{"compound": "Y2PdAg2", "space_group": "I4/mmm", "method": "PBEsol, Reuss's bound at 300 K", "Reuss bulk modulus at 300 K by PBEsol [GPa]": 88}
{"compound": "NbBeB", "space_group": "#109", "method": "PBEsol, Reuss's bound at 300 K", "Reuss bulk modulus at 300 K by PBEsol [GPa]": 230}
{"compound": "α-zirconium monosilicide", "method": "PBEsol, Reuss's bound at 300 K", "Reuss bulk modulus at 300 K by PBEsol [GPa]": 147}
{"compound": "Yb2Ge", "space_group": "#225", "method": "PBEsol, Reuss's bound at 300 K", "Reuss bulk modulus at 300 K by PBEsol [GPa]": 42.5}
{"compound": "Y2ZnGe2", "space_group": "#127", "method": "PBEsol, Reuss's bound at 300 K", "Reuss bulk modulus at 300 K by PBEsol [GPa]": 79.1}
{"compound": "TbPd2P2", "space_group": "#139", "method": "PBEsol, Reuss's bound at 300 K", "Reuss bulk modulus at 300 K by PBEsol [GPa]": 141.7}
{"compound": "Lu3YSn2C2", "space_group": "#156", "method": "PBEsol, Reuss's bound at 300 K", "Reuss bulk modulus at 300 K by PBEsol [GPa]": 85.7}
{"compound": "LaTbC4", "space_group": "#12", "method": "PBEsol, Reuss's bound at 300 K", "Reuss bulk modulus at 300 K by PBEsol [GPa]": 103}
{"compound": "AlB2-type zirconium diboride", "method": "PBEsol, Reuss's bound at 300 K", "Reuss bulk modulus at 300 K by PBEsol [GPa]": 242, "measured": "bulk modulus = 215 GPa (AlB2 type)"}
{"compound": "Nb5B3C", "space_group": "#63", "method": "PBEsol, Reuss's bound at 300 K", "Reuss bulk modulus at 300 K by PBEsol [GPa]": 251.8}
{"compound": "LaHoZn2", "space_group": "#225", "method": "PBEsol, Reuss's bound at 300 K", "Reuss bulk modulus at 300 K by PBEsol [GPa]": 57}
{"compound": "SrRu4As12 skutterudite", "method": "PBEsol, Reuss's bound at 300 K", "Reuss bulk modulus at 300 K by PBEsol [GPa]": 129}
{"compound": "SmTcPO", "space_group": "P4/nmm", "method": "PBEsol, Reuss's bound at 300 K", "Reuss bulk modulus at 300 K by PBEsol [GPa]": 108}
{"compound": "ScRu2Al", "space_group": "Fm-3m", "method": "PBEsol, Reuss's bound at 300 K", "Reuss bulk modulus at 300 K by PBEsol [GPa]": 175}
{"compound": "perovskite CaPdH3", "space_group": "Pm-3m", "method": "PBEsol, Reuss's bound at 300 K", "Reuss bulk modulus at 300 K by PBEsol [GPa]": 90}
{"compound": "Zn2Ga7P9", "space_group": "#44", "method": "PBEsol, Reuss's bound at 300 K", "Reuss bulk modulus at 300 K by PBEsol [GPa]": 79.6}
{"compound": "NiMnN", "space_group": "#123", "method": "PBEsol, Reuss's bound at 300 K", "Reuss bulk modulus at 300 K by PBEsol [GPa]": 220}
{"compound": "TbTl", "space_group": "#123", "method": "PBEsol, Reuss's bound at 300 K", "Reuss bulk modulus at 300 K by PBEsol [GPa]": 58.3}
{"compound": "Li2AgBr2Cl", "space_group": "#164", "method": "PBEsol, Reuss's bound at 300 K", "Reuss bulk modulus at 300 K by PBEsol [GPa]": 28.8}
{"compound": "Nd3Bi7", "space_group": "#65", "method": "PBEsol, Reuss's bound at 300 K", "Reuss bulk modulus at 300 K by PBEsol [GPa]": 55}
{"compound": "Fe3Ni2B4", "space_group": "#71", "method": "PBEsol, Reuss's bound at 300 K", "Reuss bulk modulus at 300 K by PBEsol [GPa]": 226.1}
{"compound": "PrTiN2", "space_group": "Pmmn", "method": "PBEsol, Reuss's bound at 300 K", "Reuss bulk modulus at 300 K by PBEsol [GPa]": 171}
{"compound": "ScIr2P2", "space_group": "P-3m1", "method": "PBEsol, Reuss's bound at 300 K", "Reuss bulk modulus at 300 K by PBEsol [GPa]": 163}
{"compound": "NdRu2B2", "space_group": "#70", "method": "PBEsol, Reuss's bound at 300 K", "Reuss bulk modulus at 300 K by PBEsol [GPa]": 182}